Simulation summary

| compound | system | method | remark | stable charge with the Fermi level at the VBM of orthorhombic Hf0.5Zr0.5O2 [e] | stable charge with the Fermi level at the CBM of orthorhombic Hf0.5Zr0.5O2 [e] |
|---|---|---|---|---|---|
| O-vacancy defect near the Hf0.5Zr0.5O2(100) (orthorhombic)/SiO2 (amorphous) interface | 0.3 Å into the orthorhombic Hf0.5Zr0.5O2 from interface 2, at a site bonded to 1 Hf + 1 Si + 1 Zr | r²SCAN | one site in one model; shallow levels aren't counted; the defect moves or rebonds away from this site; a charge that is stable in HSE06 wasn't tried in r2SCAN | 2 | 0.00 |